the Ca-Mg-Cu-Ga compound Ca₂Mg₃Cu₂Ga in Cm was studied in r2SCAN, where its optical reflectivity R at 450 nm equals 64 %, its optical reflectivity R at 550 nm equals 67 %, its optical reflectivity R at 633 nm equals 70 % and its optical reflectivity R at 650 nm equals 70 %.
Within r2SCAN, the La-Rh-Pd-Ga compound LaRhPd₂Ga₄ in R3̄m is found to have an optical reflectivity R at 450 nm of 45 %, an optical reflectivity R at 550 nm of 50 %, an optical reflectivity R at 633 nm of 51 % and an optical reflectivity R at 650 nm of 52 %.
aluminum zirconium nitride (AlZr₃N₂) in P6₃/mmc was studied in r2SCAN, where its optical reflectivity R at 450 nm equals 53 %, its optical reflectivity R at 550 nm equals 63 %, its optical reflectivity R at 633 nm equals 64 % and its optical reflectivity R at 650 nm equals 64 %.
half-Heusler NiMnAs was studied in r2SCAN, where its optical reflectivity R at 450 nm equals 44 %, its optical reflectivity R at 550 nm equals 38 %, its optical reflectivity R at 633 nm equals 38 % and its optical reflectivity R at 650 nm equals 38 %.
Within r2SCAN, barium yttrium copper silicide (BaYCuSi₃) in Fmmm is found to have an optical reflectivity R at 450 nm of 45 %, an optical reflectivity R at 550 nm of 43 %, an optical reflectivity R at 633 nm of 44 % and an optical reflectivity R at 650 nm of 45 %.
the Ir-Al compound IrAl₃ in Cmcm was studied in r2SCAN, where its optical reflectivity R at 450 nm equals 49 %, its optical reflectivity R at 550 nm equals 52 %, its optical reflectivity R at 633 nm equals 53 % and its optical reflectivity R at 650 nm equals 53 %.
Within r2SCAN, the Mg-Ir-Cu compound Mg₆Ir₅Cu in Cmmm is found to have an optical reflectivity R at 450 nm of 57 %, an optical reflectivity R at 550 nm of 62 %, an optical reflectivity R at 633 nm of 68 % and an optical reflectivity R at 650 nm of 68 %.
Within r2SCAN, the La-Ta-Nb-Ir compound LaTaNbIr₂ in I4̄m2 is found to have an optical reflectivity R at 450 nm of 48 %, an optical reflectivity R at 550 nm of 51 %, an optical reflectivity R at 633 nm of 51 % and an optical reflectivity R at 650 nm of 51 %.